Calculated properties

Sb substituting for Te in Hf3SSe4Te (space group P3m1) (1 in 4) was studied in r²SCAN, where its D(E) averaged from about 0.4 eV below to about 0.4 eV above E_F equals 0.153 states/eV per atom.
Substitutional Sc on the Hf site (Sc(Hf)) in cubic Mo2Hf (space group Fd-3m, #227) (dopant: Sc, 12.5%) was studied in WC, where its D(E) averaged from about 0.4 eV below to about 0.4 eV above E_F equals 0.635 states/eV per atom.
Neutral interstitial Sr (Sr(i)) in orthorhombic distrontium cuprate (Sr2CuO3) (space group Immm, #71) (calculated in a cell of 30 atoms) was studied in GGA-PBE, where its D(E) averaged from about 0.4 eV below to about 0.4 eV above E_F equals 0.184 states/eV per atom.
A (11-20) slab of NiAs-type chromium monotelluride (space group P6_3/mmc, #194) (6.0 Å thin film) was studied in GGA-PBEsol, where its D(E) averaged from about 0.4 eV below to about 0.4 eV above E_F equals 0.596 states/eV per atom, its electron spin polarization in an energy window around E_F equals 34.86 % and its largest atomic spin magnetic moment equals 3.450 μB.
A neutral Cu interstitial in Sn3C2Ge (space group P3m1) (24-atom cell) was studied in GGA-PBE, where its D(E) averaged from about 0.4 eV below to about 0.4 eV above E_F equals 0.226 states/eV per atom.
Within r²SCAN, a neutral Zr vacancy (next to 6 N) in Zr5CN4 (space group C2/m) (30-atom cell) is found to have a D(E) averaged from about 0.4 eV below to about 0.4 eV above E_F of 0.232 states/eV per atom.
Substitutional I on the Se site (I(Se)) (site 3 of 3) in trigonal ordered TaS0.5Se1.5 (space group P3m1, #156) (1/12 substitution) was studied in r2SCAN+D3(BJ) (remark: doubtful: the cells may differ in a second way, such as a distortion that only some of them made, so their differences needn't come from the stated change), where its D(E) averaged from about 0.4 eV below to about 0.4 eV above E_F equals 0.474 states/eV per atom.
Within r2SCAN+D3(BJ), a nanosheet of Sn2GeTe4Se2 is found to have a D(E) averaged from about 0.4 eV below to about 0.4 eV above E_F of 0.354 states/eV per atom and an alloy formation energy referenced to the corresponding Sn2GeSe6 and Sn2GeTe6 sheets of 5.320 meV atom⁻¹.